amorphous mixed oxide of indium, gallium and zinc in the atomic proportions 1:3:2, Ga atom (bonded to 4 O; 3.24 Å from the defect) at an O vacancy holding one H (charge -1; as H on metal; the missing O was bonded to 2 Ga and 1 Zn; nearest metals Zn at 1.2 Å, Ga at 1.8 Å, Ga at 2.2 Å, Zn at 3.1 Å and Zn at 3.6 Å)
functional: LAK on r²SCAN geometries
remark: such values missed their lab check; a learned potential made the glass; metals trap two of the electrons, and in HSE06 such forms are almost never as stable as charge +1; includes a lasting rearrangement of the glass
⁷¹Ga quadrupolar coupling constant C_Q: -18.2 MHz

polar orthorhombic ZrO$_2$ (space group 29) with a cation-site Si fraction of 3.12%, σ = 0, single SQS configuration, Zr$_{31}$SiO$_{64}$
functional: DFT-HSE06
mean static relative permittivity at constant strain: 25.6
ε$_{aa}$(0) at fixed strain, a being the long axis: 20.7
b-axis static k value at fixed strain: 27.8
static dielectric constant along the polar c axis at fixed strain: 28.4